Computed values

The neutral iridium vacancy (VIr) in IrRh₇ (Fm3̄m) (32 atoms per supercell) was studied in r2SCAN meta-GGA, where its DOS within ~0.4 eV of E_F equals 1.264 states/eV per atom. Within HSE12s, Sr₆ZnIn (C2/m) (remark: doubtful: the average over energy may be far from the value at the Fermi level itself, and can even change the other way) is found to have a DOS within ~0.4 eV of E_F of 0.785 states/eV per atom.